r2SCAN on HSE06 geometries run on wurtzite AlN (space group P63mc), Ti-Li pair (Ti_Al–Li_Al), charge -2, spin 1/2, about Cs symmetry, nucleus: Li with 4 N at 1.99 to 2.08 Å, part of the defect, 2.9 Å from the atom with the most spin finished: contact hyperfine coupling to the lithium-7 nucleus = -0.51 MHz, lithium-7 axial hyperfine parameter (A∥ − a_iso)/2 = 1.17 MHz, ⁷Li quadrupole coupling constant (QCC) = -0.12 MHz, net unpaired spin inside the atomic Voronoi polyhedron = 0.004 electrons
HSE06 run on quartz (SiO2) (space group P3221), Li-N pair (Li_i–N_O), charge +1, spin 1/2, about C1 symmetry, nucleus: Li with 3 O at 1.94 to 1.98 Å, 1 N at 2.00 Å and 2 Si at 2.58 Å, part of the defect, 2.0 Å from the atom with the most spin finished: contact hyperfine coupling to the lithium-7 nucleus = -3.38 MHz, lithium-7 axial hyperfine parameter (A∥ − a_iso)/2 = 2.62 MHz, ⁷Li quadrupole coupling constant (QCC) = -0.09 MHz, net unpaired spin inside the atomic Voronoi polyhedron = 0.003 electrons, net p-electron spin within the atom's projector augmented-wave sphere = -0.001 electrons
r2SCAN on HSE06 geometries run on diamond (C), substitutional Li impurity (Li_C), charge +1, spin 1, about C3v symmetry, nucleus: Li with 10 C at 1.73 to 2.43 Å, part of the defect, 1.73 Å from the atom with the most spin (remark: may be spin-contaminated) finished: contact hyperfine coupling to the lithium-7 nucleus = 70.7 MHz, lithium-7 axial hyperfine parameter (A∥ − a_iso)/2 = -6.17 MHz, ⁷Li quadrupole coupling constant (QCC) = -0.08 MHz, net unpaired spin inside the atomic Voronoi polyhedron = 0.210 electrons
PBEsol on HSE06 geometries run on hexagonal GaN, vacancy-Li pair (Vac_N–Li_Ga), charge 0, spin 1/2, about Cs symmetry, nucleus: Li with 3 N at 1.95 to 1.96 Å, part of the defect, 3.51 Å from the atom with the most spin (remark: this charge is never the stable one) finished: contact hyperfine coupling to the lithium-7 nucleus = -0.57 MHz, lithium-7 axial hyperfine parameter (A∥ − a_iso)/2 = 1.07 MHz, ⁷Li quadrupole coupling constant (QCC) = -0.41 MHz, net unpaired spin inside the atomic Voronoi polyhedron = 0.052 electrons
HSE06 run on monoclinic HfO2 (space group P21/c), La on Hf's site next to interstitial Li, charge +1, spin 1/2, about C1 symmetry, nucleus: Li with 4 O at 1.83 to 2.02 Å and 3 Hf at 2.58 to 2.75 Å, part of the defect, 2.8 Å from the atom with the most spin finished: contact hyperfine coupling to the lithium-7 nucleus = -1.53 MHz, lithium-7 axial hyperfine parameter (A∥ − a_iso)/2 = 1.47 MHz, ⁷Li quadrupole coupling constant (QCC) = -0.24 MHz, EFG asymmetry (Vxx − Vyy)/Vzz = 0.79, net unpaired spin inside the atomic Voronoi polyhedron = -0.004 electrons